rev-vdW-DF2 gives MoO2Br2 on Zn-precovered Mo(110) (14.3 Zn/nm²) (1.12 nm² surface supercell) a nearest surface Zn distance from adsorbate Mo of 2.66 angstrom, a nearest surface Zn distance from adsorbate Br of 2.53 angstrom, a nearest surface Zn distance from adsorbate O of 2.00 angstrom, a longest Mo-Br bond length in the adsorbate of 2.74 angstrom and a longest Mo-O bond length in the adsorbate of 1.79 angstrom.